Simulation summary

When a bilayer of GaSe-type GaInS2 (S-Ga-In-S from the bottom) on GaSe-type GaInS2 (S-In-Ga-S from the bottom) midway between AbbA BaaB and AbbA CbbC stacking (sites lettered from the bottom, anions in capitals) is calculated with HSE06-D3(BJ) on r2SCAN+rVV10 geometries (remark: not checked against measurements; sensitive to the layer spacing, which this method didn't relax), the energy relative to AbbA BaaB stacking is 20.49 meV per unit cell.
When an antiparallel bilayer of GaSe-type AlSe on GaSe midway between AbbA BaaB and AbbA CbbC stacking (sites lettered from the bottom, anions in capitals, strained to a common lattice) is calculated with r2SCAN+rVV10 (remark: not checked against measurements), the energy relative to AbbA BaaB stacking is 13.65 meV per unit cell, the interlayer spacing between the facing atomic planes is 3.459 Å and the electrostatic potential step (vacuum above minus below) is 30.6 mV.